According to PET-OMat-S (machine-learned potential), SrMnTeO6 (space group No. 149) has a shear modulus (Hill average) of 44.43 GPa, a Young's modulus (Hill average) of 115.3 GPa, an elastic constant C11 of 208.5 GPa, an elastic constant C12 of 87.99 GPa, an elastic constant C13 of 49.63 GPa and an elastic constant C33 of 115.2 GPa.